Simulation summary

Task: estimate the WC result for KO$_{8}$RbTc$_{2}$ (No. 82) (remark: doubtful).
Answer: harmonic mean of the directional hole effective masses 5.801 m_0

Task: estimate the GGA-PBEsol result for a neutral H interstitial in Ba2TiNbO6 (P4/mmm) (30-atom cell, from the pure elements).
Answer: formation enthalpy 1.27 eV